According to ωB97M-V//PBE0-D3(BJ), the gas-phase reaction AlMe2Et → AlHMe2 + C2H4 (remark: not checked against measurements) has a ΔG$_{rxn}$ at 700 K and 1 bar of 23 kJ mol⁻¹.